The Sn$_{Hf}$-S$_{O}$ associate in baddeleyite-type hafnium dioxide (charge +1, spin 1/2, on the O site with 3 Hf at a mean 2.08 Å, about C1 symmetry, nucleus: Hf with 6 O at 2.03 to 2.23 Å and 1 S at 2.82 Å, 2.82 Å from the atom with the most spin) was studied in PBEsol on HSE06 geometries (remark: this charge is never the stable one; the isotropic part lacks core polarization), where its isotropic ¹⁷⁷Hf hyperfine coupling a equals 7.58 MHz and its axial ¹⁷⁷Hf hyperfine coupling b (A∥ = a + 2b) equals 4.04 MHz.